According to r²SCAN, Ag substituting for Pt in PdPtSn (P-62m) (1 in 9) has a density of states N(E) averaged over approximately E<sub>F</sub> ± 0.4 eV of 0.233 states/eV per atom.
According to LDA, Pd-site Fe (Fe<sub>Pd</sub>) in PdSiS<sub>3</sub> (No. 12) (substituted fraction x = 1/6) has a net spin magnetization integrated over the cell of 3.981 μ_B and a maximum spin magnetic moment on a single atom of 3.132 μ_B.